A15 Nb3Ga [Pm-3n], -3% uniaxial strain along [001] by PBE → density ρ 8.441 g/cm^3, average nearest-neighbor distance ⟨dNN⟩ 2.613 angstrom, shortest Ga–X distance (X in the first shell) 2.845 angstrom, d_max from Ga to its first coordination shell 2.907 angstrom, mean lateral strain ε_lat 0.957 %
La3Fe2AlO9 [Cmmm] by PBEsol → density ρ 7.030 g/cm^3, average nearest-neighbor distance ⟨dNN⟩ 2.039 angstrom, lattice parameter a 5.385 angstrom, unit cell dimension b 16.16 angstrom, c 3.797 angstrom, ⟨d⟩ from the La site to its 12 NNs 2.690 angstrom